At the PET-OMat-S (machine-learned potential) level, Nb2W2Mo (Cm) shows a shear modulus (Hill average) of 78.38 GPa, a Young's modulus (Hill average) of 211.4 GPa and a Poisson's ratio (Hill average) of 0.349.

According to GGA-PBEsol, germanium dioxide (I4_1/amd) has a lattice constant a of 3.727 Å, a lattice constant c of 9.093 Å, a density of 5.502 g/cm³, a mean distance to the nearest neighbour of 1.877 Å and a shortest distance between two atoms of 1.877 Å. Experiment gives GeO2 (phase not stated) a density of 4.2 g/cm³.

According to GGA-PBE, ZrTiN2 (110) (P4/mmm) (t_film = 8.9 Å) has a mean distance to the nearest neighbour of 2.118 Å, a distance between the film's outermost nuclei of 6.818 Å and a shortest distance between two atoms of 1.975 Å.

According to SevenNet-0 (machine-learned potential), MoSi2C3 (P3m1) has a bulk modulus of 201 GPa.

At the GGA-PBEsol level, In3GaSb2N2 (Pm) shows a mean distance from N to its 4 nearest neighbours of 2.159 Å and a mean distance from Sb to its 4 nearest neighbours of 2.774 Å.

According to GGA-PBEsol, PbSnSSe (11-20) (R3m) (t_film = 10.5 Å) has an ionization energy of 4.33 eV.

According to HSE, Ga4Se3S (P3m1) has a theoretical widest gap near the Fermi level of 1.849 eV and a theoretical gap between filled and empty levels of 1.849 eV.

According to PET-OMat-S (machine-learned potential), SnSi4C5 (P3m1) has an elastic constant C44 of 135.9 GPa.